First-principles data

orthorhombic gadolinium ruthenium boride GdRu2B2 (Fddd) by GGA-PBEsol → density of states within about 0.2 eV of the Fermi level 0.386 states/eV per atom, spin polarisation near the Fermi level 7.51 %, largest spin moment on one atom 6.946 μB
hcp Ag (P63/mmc), Li_Ag, 1 in 36 by r2SCAN meta-GGA → lattice constant a 2.896 Å, lattice constant c 4.758 Å, mean distance from the doped site to its 12 nearest neighbours 2.883 Å, change in volume per atom -0.383 %
trigonal yttrium scandium nitride Y2ScN3 (P-3m1), In_Y, 1 in 18 by CAM-B3LYP → calculated widest gap near the Fermi level 3.952 eV, calculated gap between filled and empty levels 3.952 eV
rhombohedral BaMgAuZn intermetallic (R3m), (11-20) slab, 4.7 Å film by mBEEF → density of states within about 0.2 eV of the Fermi level 0.623 states/eV per atom